First-principles data

formula	system	theory	remark	result
reaction Ti(Cp)* + H* → Ti* + CpH* on Si/Ti-terminated C54-TiSi2(131) (axes a < b < c)	-	RPBE//rev-vdW-DF2	this method puts whole depositions too far uphill	surface reaction energy ΔE, each adsorbate in its own cell 1.71 eV
the reaction Mo(NH3)(CO)5* → Mo(NH2)(CO)5* + H* on Mo/N-terminated β-Mo2N(001)	-	r2SCAN+rVV10//rev-vdW-DF2	this method puts whole depositions too far uphill	surface reaction energy ΔE, each adsorbate in its own cell 0.18 eV
surface decomposition of CH₃CH(CH₂)NCHCHNCH(CH₃)CH₃* to CH₃CH(CH₃)NCHCHNC(CH₂)CH₃* + H* on the Al termination of NiAl(100)	-	r2SCAN+rVV10//rev-vdW-DF2	not checked against measurements	surface reaction energy ΔE, each adsorbate in its own cell 0.08 eV
reaction PH* → H* + P* on Al/Cu-terminated η2-CuAl(001) (axes b < c < a)	-	r2SCAN+rVV10//rev-vdW-DF2	not checked against measurements	surface reaction energy ΔE, each adsorbate in its own cell -0.47 eV
the reaction SiH4* → SiH3* + H* on Mo(321) precovered with 1.8 acac per nm²	1.67 nm² cell, acac: acetylacetonate	rev-vdW-DF2	not checked against measurements; an adsorbed state may be short-lived; it may split as it lands; the layer has a lower arrangement that the search missed	surface reaction energy ΔE, each adsorbate in its own cell -1.83 eV
the reaction CHCHC* → CHC* + CH* on Ru/Si-terminated CsCl-type RuSi(110) precovered with 14.4 Si per nm²	0.97 nm² cell	rev-vdW-DF2	not checked against measurements; the surface itself rearranges; an adsorbed state may be short-lived; the products may have a lower form, or attract	surface reaction energy ΔE, each adsorbate in its own cell 0.00 eV
CH₃OH(ads) → CH₂OH(ads) + H(ads) on Rh(111) with 1.3 nm⁻² of preadsorbed hexafluoroacetylacetonate	1.57 nm² cell, hfac: hexafluoroacetylacetonate	RPBE//rev-vdW-DF2	not checked against measurements	surface reaction energy ΔE, each adsorbate in its own cell 0.24 eV
Ge(111) surface with each topmost Ge atom bonded to one H atom	etch step H(g) → H (on the site's own Ge), with the surface's Ge-Ge (the named bond) parted (the first reaction of H• near the Ge-Ge back bond of (*Ge)2GeH2; once the site has reacted with 1 H2), 1.25 nm² cell	r2SCAN+rVV10	not checked against measurements	product energy relative to the separated reactants -1.33 eV
the reaction AlH(CH3)2* → AlH(CH3)* + CH3* on Al-terminated θ-CuAl2(001) precovered with 1.1 iPr-amd per nm²	1.83 nm² cell, iPr-amd: N,N'-diisopropylacetamidinate	r2SCAN+rVV10//rev-vdW-DF2	this method puts whole depositions too far uphill	surface reaction energy ΔE, each adsorbate in its own cell 0.02 eV
glassy GeS₂	reaction Ge-S + H2 → Ge-H + H-S of one molecule with one Ge-S bond, lowest found in a search over such bonds	PBE0-D3(BJ) on r2SCAN+rVV10 geometries	the same calculation in r2SCAN+rVV10 missed its lab check on reaction energies; a learned potential made the glass; the attacked bond doesn't fully break	E(product) − E(empty glass) − E(free molecule) -0.72 eV
the reaction TiCpCl3* + SiCl3* → TiCpCl2* + SiCl4* on Si/Ti-terminated Ti5Si3(0001)	-	optB88-vdW//rev-vdW-DF2	this method puts whole depositions too far uphill; the program warned about an electronic state; an adsorbate's ring lies on the surface, and has nearly left its metal	surface reaction energy ΔE, each adsorbate in its own cell -0.01 eV
La₂O₃ (0001) (hexagonal, hydroxylated, 10.0 OH/nm²)	reaction O-H* + WF6 → O-WF5* + HF (first ligand exchange), 1.20 nm² cell	r2SCAN+rVV10	not checked against measurements; other bonds change too	reaction energy with both reactants and products at infinite separation -2.43 eV; reaction energy from separated reactants to adsorbed products, before desorption -3.12 eV; ΔE_des of the gaseous product 0.69 eV
glassy Hf₂Si₂O₅N₂	reaction Hf-N + HCl → Hf-Cl + H-N of one molecule with one Hf-N bond, at one 2.41 Å bond picked as typical, with the attacked Hf bonded to 5 O and 3 N, and the leaving N to 2 Si and 2 Hf at angles of 90°, 97° and 129° to the bond	PBE0-D3(BJ) on r2SCAN+rVV10 geometries	the same calculation in r2SCAN+rVV10 missed its lab check on reaction energies; a learned potential made the glass; other bonds change too; the search is unsure in glasses with a metal; the molecule falls apart with no barrier; the attacked bond doesn't fully break	E(product) − E(empty glass) − E(free molecule) 0.21 eV
reaction CH₃O* → HCHO* + H* on Al-terminated D023-ZrAl₃(110)	-	rev-vdW-DF2	not checked against measurements	surface reaction energy ΔE, each adsorbate in its own cell 0.87 eV
hydroxylated monoclinic HfO₂(1̄11), with 2.3 terminal OH and 2.3 bridging OH per nm²	reaction O-H* + ZrBr4 → O-ZrBr3* + HBr (first ligand exchange), 1.31 nm² cell	RPBE//r2SCAN+rVV10	not checked against measurements; other bonds change too	E_rxn (non-interacting reactants to non-interacting products) -0.10 eV; reaction energy from isolated reactants to adsorbed products (before desorption) -0.05 eV; energy required to desorb the gaseous product -0.06 eV
the reaction Ir(Cp)* → Ir(cyclo[CCHCHCHCH])* + H* on Ir(100)	-	rev-vdW-DF2	this method puts whole depositions too far uphill; an adsorbate's ring lies on the surface, and has nearly left its metal	surface reaction energy ΔE, each adsorbate in its own cell 0.17 eV